First-principles data

hybrid DFT (HSE06) predicts that Zr₂Sc₄CoBi₂ (Amm2, no. 38) has a volume of 22.1 Å3/atom.